{"formula": "ordered HfGa₀.₅Al₁.₅", "sg": "R3̄m", "case": "Mn-on-Hf substitution (Mn_Hf), 1 in 8", "xc": "PET-OMat-S (machine-learned potential)", "substitution energy E_sub [eV]": 1.92}
{"formula": "ordered W₀.₂₅Mo₀.₇₅S₀.₂₅Se₁.₇₅", "sg": "Pm", "case": "Fe-on-Mo substitution (Fe_Mo) (site 1 of 3), 1 in 12", "xc": "rVV10", "substitution energy E_sub [eV]": 2.27}
{"formula": "CaCoSi", "sg": "P4/nmm", "case": "Mn substituting for Co, 1 in 8", "xc": "PET-OMat-S (machine-learned potential)", "substitution energy E_sub [eV]": 0.37}
{"formula": "TaMo₃S₄Se₄", "case": "N-on-S substitution (N_S) (site 2 of 4) in a sheet, 1 in 12", "xc": "PET-OMAD-S (machine-learned potential)", "substitution energy E_sub [eV]": 1.41}
{"formula": "δ-WN", "sg": "P-6m2", "case": "Cd substituting for W, 1 in 18", "xc": "PET-MAD-S 1.6 (machine-learned potential)", "substitution energy E_sub [eV]": 0.78}
{"formula": "B-Ta₂O₅", "sg": "C2/c", "case": "Cd-on-Ta substitution (Cd_Ta), 1 in 8", "xc": "PET-OMat-S (machine-learned potential)", "substitution energy E_sub [eV]": 11.81}
{"formula": "ScAlO₃ perovskite", "case": "Mn-on-Sc substitution (Mn_Sc), 1 in 8", "xc": "HSE06 hybrid DFT", "remark": "doubtful: it includes the strain energy of another functional's geometry", "substitution energy E_sub [eV]": 5.47}
{"formula": "NiWO4", "sg": "P2/c", "case": "Al substituting for Ni, 1 in 4", "xc": "AM05", "remark": "not the ground state; doubtful: it includes the strain energy of another functional's geometry", "substitution energy E_sub [eV]": -5.21}
{"formula": "2H-YCuO2", "sg": "P63/mmc", "case": "Ni substituting for Cu, 1 in 8", "xc": "r2SCAN meta-GGA", "substitution energy E_sub [eV]": 0.79}
{"formula": "Ta₄V₉", "sg": "R3̄m", "case": "Cr-on-vanadium substitution (Cr_V) (6-fold site), 1 in 36", "xc": "HSE06 hybrid DFT", "substitution energy E_sub [eV]": 0.86}
{"formula": "Y2Ir2O7", "sg": "Fd-3m", "case": "In substituting for Ir, 1 in 8", "xc": "rev-vdW-DF2", "remark": "doubtful: it includes the strain energy of another functional's geometry", "substitution energy E_sub [eV]": -1.30}
{"formula": "CuInSiTe₄", "sg": "I4̄", "case": "Zn-on-Cu substitution (Zn_Cu), 1 in 5", "xc": "MACE-MPA-0 (machine-learned potential)", "substitution energy E_sub [eV]": -0.45}
{"formula": "Sn₂Ge₉Si", "sg": "P3m1", "case": "Sb-on-Sn substitution (Sb_Sn) (site 1 of 2), 1 in 8", "xc": "DFT-LDA", "remark": "doubtful: it includes the strain energy of another functional's geometry", "substitution energy E_sub [eV]": 0.38}
{"formula": "TaMo4Se10", "sg": "P1", "case": "Sb substituting for Mo (site 3 of 4), 1 in 8", "xc": "MACE-MPA-0 (machine-learned potential)", "remark": "doubtful: it includes the strain energy of another functional's geometry", "substitution energy E_sub [eV]": 3.06}
{"formula": "ordered Cd₀.₂₅Hg₀.₅Zn₀.₂₅Te", "sg": "P4̄2m", "case": "Ga-on-Zn substitution (Ga_Zn), 1 in 4", "xc": "HSE06 hybrid DFT", "remark": "doubtful: it includes the strain energy of another functional's geometry", "substitution energy E_sub [eV]": 0.89}
{"formula": "Sn₂Sb₂Se₅", "sg": "P3̄m1", "case": "As-on-Sb substitution (As_Sb), 1 in 8", "xc": "rev-vdW-DF2", "remark": "doubtful: it includes the strain energy of another functional's geometry", "substitution energy E_sub [eV]": 0.51}